First-principles data

## NaNi<sub>2</sub>Al<sub>2</sub>Ge<sub>2</sub>SbO<sub>12</sub> (C2, #5)
r2SCAN+U results
flatness of the equilibrium shape: 5.07
share of the equilibrium shape on its main form of face: 74 %
mean surface energy of the equilibrium shape: 0.59 J/m²

## LiGdSi<sub>2</sub>N<sub>4</sub> (Pca2<sub>1</sub>, #29)
r2SCAN+U, at the ground state's structure results
estimated depth of Ce³⁺'s 5d level below the conduction band: 0.73 eV

## CsAgZrS<sub>3</sub>(011) surface (P2<sub>1</sub>/m, #11)
r2SCAN meta-GGA results
surface energy: 0.37 J/m2

## LuTa<sub>3</sub>Re<sub>3</sub>Os(10-10) surface (R-3m, #166)
r2SCAN meta-GGA results
surface energy: 3.18 J/m2

## Gd<sub>3</sub>GaO<sub>6</sub> (Cmc2<sub>1</sub>, #36)
r2SCAN meta-GGA results
remark: the magnetic order is undecided
largest atomic moment: 6.86 μB
magnetisation: 0.00 T
lead of parallel spins over the best other order: -3 meV per magnetic atom

## Hf<sub>3</sub>Sn<sub>2</sub>B<sub>3</sub> (P-6m2, #187)
DFT (PBEsol) results
shear modulus: 109 GPa
Young's modulus: 262 GPa

## CuGaGeSiP4 (I-4)
r2SCAN+rVV10 results
theoretical band gap: 0.95 eV

## Sr39LaCu15HgO64 (Cm)
r2SCAN+U results
net moment: 0.00 μB/atom

## SiB<sub>6</sub>CP<sub>6</sub>(11-20) surface (R3m, #160)
r2SCAN+rVV10 results
surface energy: 2.50 J/m2

## Ga5V4O16(PO4)·H2O (P1)
an optimally tuned hybrid with spin-orbit coupling results
theoretical band gap: 6.26 eV

## Cs3Ca8Ni8Ru16Si8P16 (Immm)
r2SCAN meta-GGA results
net moment: 0.00 μB/atom

## Dy3(SeO3)4F (P63mc)
r2SCAN meta-GGA results
shear modulus: 34 GPa
Young's modulus: 85 GPa

## NaNbN<sub>2</sub> (R-3m, #166)
HSE06 hybrid DFT results
net moment: 0.00 μB/atom

## LiMg<sub>2</sub>AlTeSe<sub>2</sub>S (R-3m, #166)
r2SCAN meta-GGA results
energy of formation: -1.24 eV/atom

## Ba<sub>3</sub>Ge<sub>2</sub>O<sub>4</sub> (R-3m, #166)
G0W0 with spin-orbit coupling results
theoretical band gap: 0.74 eV

## KBaTi<sub>4</sub>Si<sub>8</sub>O<sub>24</sub> (C2/m, #12)
r2SCAN meta-GGA results
bulk modulus: 84 GPa